Calculated properties

PET-OMAD-S (machine-learned potential) run on Pd4Au3Sn(1 0 0) surface (space group I4/mmm), 10.4-Å-thick slab finished: γ_surf = 1.36 J m⁻²
LDA run on Rb2PbSnF6 (space group R3), O substituting for F (next to 1 Sn), 1 in 24 finished: calculated largest gap near EF = 1.631 eV, calculated occupied-unoccupied gap = 0.000 eV